Computed values

Calculations on ordered Ta$_2$Te$_{2.5}$Se$_{0.5}$ (Pm, #6) with optB88-vdW (remark: doubtful: it includes the strain energy of another functional's geometry) yield an energy of mixing ΔE$_{mix}$ (reference states: Ta$_2$Se$_3$ and Ta$_2$Te$_3$, both in space group P21/m) of 10.08 meV per atom.